Simulation summary

Within GGA-PBEsol, the bcc Mo Σ9 (114)[1-10] symmetrical tilt grain boundary containing B (1.19 solute atoms/nm²) (remark: the same calculation in r2SCAN missed its lab check) is found to have a minimum segregation energy over all sites, relative to the most stable bulk Mo site (negative if bound) of -3.46 eV.